Calculated properties

1. TlCu2NbS4 [Ama2]: r²SCAN electron mass (along a) 0.99 m_e, electron mass (along b) 1.4 m_e, electron mass (along c) 2.3 m_e
2. monoclinic Tl3Tm2BiTe6 [C2/m, No. 12]: r²SCAN+rVV10 electron mass (along [10−1]) 0.11 m_e, electron mass (along b) 0.51 m_e, electron mass (at 6° from [101]) 0.55 m_e
3. RbKWS4 [P21/m]: r²SCAN+rVV10 electron mass (along b) 0.80 m_e, electron mass (at 14° from the normal to the ab plane) 3.6 m_e, electron mass (at 14° from a) 15 m_e
4. monoclinic LiGaH3 [P21/c, No. 14]: r²SCAN electron mass (at 21° from a) 0.42 m_e, electron mass (along b) 0.71 m_e, electron mass (along [101]) 3.1 m_e
5. monoclinic C12H6Br2Cu2FeN8 [C2/c, No. 15]: r²SCAN+rVV10 electron mass (along b) 2.5 m_e, electron mass (at 18° from [10−1]) 3.7 m_e, electron mass (at 19° from [101]) 13 m_e
6. C4H9NO2 [C2/c]: r²SCAN+rVV10 electron mass (at 5° from the normal to the ab plane) 4.8 m_e, electron mass (along b) 6.7 m_e, electron mass (at 5° from a) 16 m_e
7. monoclinic Na3RhF6 [P21/c, No. 14]: r²SCAN electron mass (along b) 9.1 m_e, electron mass (at 15° from c) 13 m_e, electron mass (at 15° from the normal to the bc plane) 17 m_e
8. triclinic C9H10N2O4 [P-1, No. 2]: r²SCAN+rVV10 electron mass (at 5° from the normal to the bc plane) 8.5 m_e, electron mass (at 12° from the normal to the ac plane) 23 m_e, electron mass (at 12° from c) 47 m_e